Simulation summary

Calculations on B4Ge3K4Si16 [P-43n] with r2SCAN yield a calculated density of 2.93 g/cm³, an energy relative to competing phases of 19 meV/atom and an atomization energy per atom of 4.31 eV atom⁻¹.
With r2SCAN+D4, we obtain for ClO4TeV [P2_1] a calculated density of 4.15 g/cm³ and an energy relative to competing phases of 23 meV/atom.
Calculations on AlNaP2Sn [R3m] with r2SCAN+rVV10 yield a calculated density of 3.28 g/cm³, an energy relative to competing phases of 21 meV/atom and an atomization energy per atom of 3.59 eV atom⁻¹.
With r2SCAN+U, we obtain for MnO6Ti2 [Pbcn] a calculated density of 4.60 g/cm³ and an energy relative to competing phases of 22 meV/atom.
Calculations on AlTaO4 [I41md] with r2SCAN+rVV10 yield a calculated density of 7.35 g/cm³, an energy relative to competing phases of 45 meV/atom and an atomization energy per atom of 7.13 eV atom⁻¹. In experiments on AlTaO4 (alumotantite, Pbcn), the density is 7.47 g/cm³.
Calculations on GaIr2 [Pmma] with r2SCAN yield a calculated density of 17.84 g/cm³, an energy relative to competing phases of 42 meV/atom, an atomization energy per atom of 5.95 eV atom⁻¹ and a density of states at the Fermi level of 0.52 per eV per atom.
Calculations on alpha-thorium diphosphate with r2SCAN yield a calculated density of 3.72 g/cm³, an energy relative to competing phases of 19 meV/atom and an atomization energy per atom of 6.23 eV atom⁻¹. Experimentally, ThP2O7 (Pa-3) has a density of 4.06 g/cm³ (α, cubic, powder).
Calculations on tin(II) sulfate (SnSO4) [Pnma] with r2SCAN yield a calculated density of 3.99 g/cm³, an energy relative to competing phases of 45 meV/atom and an atomization energy per atom of 4.39 eV atom⁻¹. Experimentally, SnSO4 (Pnma) has a density of 4.15 g/cm³.
With PBEsol, we obtain for Cu2Te2Tl [I4/mmm] a calculated density of 8.29 g/cm³ and a density of states at the Fermi level of 0.32 per eV per atom.
Calculations on Al7As4PS3 [Pmc2_1] with r2SCAN+rVV10 yield a calculated density of 3.04 g/cm³, an energy relative to competing phases of 25 meV/atom and an atomization energy per atom of 4.23 eV atom⁻¹.
With r2SCAN, we obtain for Sc30Si19 [P-31m] a calculated density of 3.26 g/cm³, an energy relative to competing phases of 29 meV/atom, an atomization energy per atom of 5.06 eV atom⁻¹ and a density of states at the Fermi level of 0.61 per eV per atom.
With r2SCAN, we obtain for As4HfO20Sc4Si [Imma] a calculated density of 4.90 g/cm³, an energy relative to competing phases of 9 meV/atom and an atomization energy per atom of 5.84 eV atom⁻¹.
Calculations on antimony selenide bromide (SbSeBr) [P2_1/m] with r2SCAN+D4 yield a calculated density of 5.14 g/cm³ and an energy relative to competing phases of 23 meV/atom. Experiment gives SbSeBr (Pnma) a density of 5.57 g/cm³ (298 K, X-ray).
Calculations on AlBaPt [P2_13] with r2SCAN yield a calculated density of 7.29 g/cm³, an energy relative to competing phases of -26 meV/atom, an atomization energy per atom of 4.69 eV atom⁻¹ and a density of states at the Fermi level of 0.61 per eV per atom.
Calculations on CaN2Ti [Cmc2_1] with r2SCAN yield a calculated density of 3.49 g/cm³, an energy relative to competing phases of 34 meV/atom and an atomization energy per atom of 5.69 eV atom⁻¹.
Calculations on W3F16 [P-1] with r2SCAN+rVV10 yield a calculated density of 5.57 g/cm³, an energy relative to competing phases of 45 meV/atom and an atomization energy per atom of 4.86 eV atom⁻¹.